The point defect Mg_i in strontium bismuth oxide (Sr4Bi6O19) (space group I23, no. 197) was studied in r2SCAN meta-GGA, where its M_tot(host cell + one Mg atom) − M_tot(host cell) equals 0.00 Bohr magnetons.